First-principles data

crystal  system  theory  remark  ¹⁴N isotropic hyperfine coupling constant [MHz]  ¹⁴N anisotropic hyperfine constant b (A∥ = a + 2b) [MHz]
beta-silicon nitride  iron at an interstitial site, charge 0, spin 1, about S6 symmetry, nucleus: N with 3 Si at 1.74 to 1.75 Å, 2.48 Å from the atom with the most spin, mean of 6 alike  r²SCAN on HSE06 geometries  in a test radical the isotropic part was over 25% off the all-electron value  2.43  0.72